Simulation summary

formula, space group, system, functional, remark, result
tetragonal Co2 Pt1 Ti1, #131, "neutral H at an interstitial site, 32-atom simulation cell", GGA-PBEsol, "doubtful: the run may have ended in a false, metastable or unconverged electronic or spin state", degree of spin polarisation around EF -29.53 %
rhombohedral Ba1 F6 Rh1, #166, "O substitutional on F, site fraction 1/18", DFT-LDA, doubtful: the smearing may have much effect on the result, degree of spin polarisation around EF -27.98 %; total magnetization of the cell 1.633 μB; largest on-site spin moment 0.549 μB